Computed values

- WRh2Cu (I4/mmm): HSE calculated band gap 0.0 eV
- Ba3Ti2O7 (Fmm2): B1WC calculated band gap 3.6 eV
- Ta2P2TeSe (C2): PET-MAD-S 1.6 (machine-learned potential) cell volume per atom 19 Å3/atom
- Rh5Nb (Cmmm), -1.2% biaxial strain in the (001) plane: HISS calculated band gap 0.0 eV
- TiCs2Br4Cl2 (I4/mmm): MS1 formation energy from the elements -1.8 eV/atom
- BeCaSbH (P3m1): GGA-PBEsol formation energy from the elements -0.6 eV/atom
- CaMgSe2 (R3m): HSE calculated band gap 3.4 eV
- Ga3SrSi (I4mm): BLYP cell volume per atom 23 Å3/atom
- Al5P3As2 (I-4m2): GGA-PBEsol orientationally averaged effective hole mass (harmonic average) 0.320 m_0, polycrystalline shear modulus in the Voigt-Reuss-Hill approximation 43.18 GPa, isotropic Young's modulus in the Voigt–Reuss–Hill (VRH) scheme 110.0 GPa, single-crystal elastic constant C11 147.5 GPa, single-crystal elastic constant C12 34.35 GPa
- KCsH2O2 (P1): SevenNet-0 (machine-learned potential) (remark: doubtful: the cell and its end members may not have kept one structure) KHO–CsHO mixing energy (Cmc21 endmembers as reference) 27.26 meV per atom
- Cd3Hg3Se2Te4 (Cm): HSE12 calculated band gap 0.9 eV
- NiAs-type NbS, +2% uniaxial strain along [1-100]: HSE average DOS within approximately ±0.2 eV of the Fermi level 0.545 states/eV per atom, mean carrier speed at the Fermi energy 6.557 10⁵ m/s, strain-induced change in total energy 3.956 meV per atom, longitudinal stress in uniaxial tension (+) or compression (−) 4.172 GPa
- MgCs2ICl3 (Immm): GGA-PBEsol (remark: doubtful: the cell and its end members may not have kept one structure) Cs2MgCl4–Cs2MgI4 mixing energy (I4/mmm endmembers as reference) 61.83 meV per atom
- Cu2ZnSiS2Se2 (Fmm2), -3% biaxial strain in the (001) plane, other dimensions held: DD-r2SCANH calculated band gap 2.4 eV
- AlMg2Zn3Y3La3 (Imm2): HSE calculated band gap 0.0 eV
- Rb2LuGaBrCl5 (P1): GGA-PBEsol cell volume per atom 31 Å3/atom